Simulation summary

amorphous SiO2 with 4.1 OH/nm², reaction O-H* + Ru(cymene)(chd) → O-Ru(chd)(cymene·H)* (Ru(cymene)(chd) = (1,3-cyclohexadiene)(p-cymene)ruthenium) at a full inhibitor layer of bis(dimethylamino)dimethylsilane (bound by SiMe2(NMe2)2 + H* → SiC4H12N* + C2H7N; 2.1 per nm²), less one molecule per cell,, cell footprint 1.45 nm², gas pressure set to 10 Pa / transition-state theory on r2SCAN+rVV10 (remark: not checked against measurements; one patch of a glass that a learned potential made; the product can fall back, so it assumes a further step that takes 1 s; the reference layer relaxed to a lower form; the slab has a lower form; with estimated vibrations) / log10(r_net / s⁻¹) per site at 150 °C, competing reactions neglected: -20.6 / log10(r_net / s⁻¹) per site at 250 °C, competing reactions neglected: -19.8 / log10(r_net / s⁻¹) per site at 350 °C, competing reactions neglected: -19.2
amorphous HfO2 with 6.7 OH/nm², reaction C4H9S* + H2O → BuSH + OH* at a full inhibitor layer of butanethiol (bound by BuSH + OH* → C4H9S* + H2O; 3.3 per nm²), cell footprint 1.19 nm², gas pressure set to 10 Pa / transition-state theory on rev-vdW-DF2//r2SCAN+rVV10 (remark: r2SCAN+rVV10 missed its lab check on layers' densities and losses; an upper limit; from a constrained structure, not a true saddle; one patch of a glass that a learned potential made; with estimated vibrations) / log10(r_net / s⁻¹) per site at 150 °C, competing reactions neglected: -1.5 / log10(r_net / s⁻¹) per site at 250 °C, competing reactions neglected: -0.6 / log10(r_net / s⁻¹) per site at 350 °C, competing reactions neglected: 0.1 / log10(r_net / s⁻¹) per site at 450 °C, competing reactions neglected: 0.5
non-crystalline Si3N4 with 4.3 surface NH2 and 4.3 surface NH per square nanometer, reaction N-H* + SiH3(NSi2H6) → N-SiH2(NSi2H6)* + H2, cell footprint 1.16 nm², gas pressure set to 10 Pa / transition-state theory on ωB97M-V//r2SCAN+rVV10 (remark: r2SCAN+rVV10 missed its lab check on sticking probabilities; a lower path may exist; an unconfirmed saddle; its edge-sharing tetrahedra may be unusually reactive; one patch of a glass that a learned potential made; the slab has a lower form; with estimated vibrations) / log10(r_net / s⁻¹) per site at 150 °C, competing reactions neglected: -6.8 / log10(r_net / s⁻¹) per site at 250 °C, competing reactions neglected: -5.7 / log10(r_net / s⁻¹) per site at 350 °C, competing reactions neglected: -5.0 / log10(r_net / s⁻¹) per site at 450 °C, competing reactions neglected: -4.5
bare Cu(111) surface, reaction [C2H5S]* + HfCp(NMe2)3 → NMe2* + [C2H5S]Hf(C5H5)(NMe2)2 (HfCp(NMe2)3 = (cyclopentadienyl)tris(dimethylamido)hafnium) at a full inhibitor layer of ethanethiol (bound by EtSH → C2H5S* + ½ H2; 6.1 per nm²), less one molecule per cell,, cell footprint 1.48 nm², gas pressure set to 10 Pa / transition-state theory on r2SCAN+rVV10 (remark: not checked against measurements; from a constrained structure, not a true saddle; the separated products may be too high; with estimated vibrations) / log10(r_net / s⁻¹) per site at 150 °C, competing reactions neglected: -24.2 / log10(r_net / s⁻¹) per site at 250 °C, competing reactions neglected: -20.0 / log10(r_net / s⁻¹) per site at 350 °C, competing reactions neglected: -17.2
bare Ru(0001) surface, reaction Ru(cymene)(chd) → C16H21Ru* + H* (by C-H scission; Ru(cymene)(chd) = (1,3-cyclohexadiene)(p-cymene)ruthenium) at a full inhibitor layer of aniline (bound by aniline → C6H6N* + ½ H2; 1.9 per nm²), less one molecule per cell,, cell footprint 1.57 nm², gas pressure set to 10 Pa / transition-state theory on rev-vdW-DF2//r2SCAN+rVV10 (remark: not checked against measurements; a higher saddle may lie on the way; assumes that the H is carried off; crowded by its periodic images; with estimated vibrations) / log10(r_net / s⁻¹) per site at 150 °C, competing reactions neglected: 4.2 / log10(r_net / s⁻¹) per site at 250 °C, competing reactions neglected: 4.1 / log10(r_net / s⁻¹) per site at 350 °C, competing reactions neglected: 4.1
bare TiN(100) surface, reaction RuCp2 → C10H9Ru* + H* (by C-H scission, with the H going to the surface's N; RuCp2 = bis(cyclopentadienyl)ruthenium) at a full inhibitor layer of butylphosphonic acid (bound by BuPO3H2 → PC4H10O3* + ½ H2; 5.6 per nm²), less one molecule per cell,, cell footprint 1.78 nm², gas pressure set to 10 Pa / transition-state theory on optB88-vdW//r2SCAN+rVV10 (remark: not checked against measurements; a structure isn't fully relaxed; from a constrained structure, not a true saddle; the final products' energy is unknown; with estimated vibrations) / log10(r_net / s⁻¹) per site at 150 °C, competing reactions neglected: -50.7 / log10(r_net / s⁻¹) per site at 250 °C, competing reactions neglected: -41.0 / log10(r_net / s⁻¹) per site at 350 °C, competing reactions neglected: -34.3
bare W(110) surface, reaction Mo(PhEt)2 → C16H19Mo* + H* (by C-H scission; Mo(PhEt)2 = bis(ethylbenzene)molybdenum) at a full inhibitor layer of (dimethylamino)trimethylsilane (bound by SiMe3(NMe2) → SiC5H14N* + ½ H2; 2.0 per nm²), less one molecule per cell,, cell footprint 1.48 nm², gas pressure set to 10 Pa / transition-state theory on r2SCAN+rVV10 (remark: not checked against measurements; a structure isn't fully relaxed; with estimated vibrations) / log10(r_net / s⁻¹) per site at 150 °C, competing reactions neglected: 4.2 / log10(r_net / s⁻¹) per site at 250 °C, competing reactions neglected: 4.1 / log10(r_net / s⁻¹) per site at 350 °C, competing reactions neglected: 4.1
amorphous Al2O3 with 7.2 OH/nm², reaction pyrrole → NC4H4* + H* (by N-H scission), cell footprint 1.11 nm², gas pressure set to 10 Pa / transition-state theory on ωB97M-V//r2SCAN+rVV10 (remark: r2SCAN+rVV10 missed its lab check on sticking probabilities; includes a surface proton's move; one patch of a glass that a learned potential made; the product can fall back, so it assumes a further step that takes 1 s; the slab has a lower form; with estimated vibrations) / log10(r_net / s⁻¹) per site at 150 °C, competing reactions neglected: -16.4 / log10(r_net / s⁻¹) per site at 250 °C, competing reactions neglected: -15.9 / log10(r_net / s⁻¹) per site at 350 °C, competing reactions neglected: -15.6 / log10(r_net / s⁻¹) per site at 450 °C, competing reactions neglected: -15.4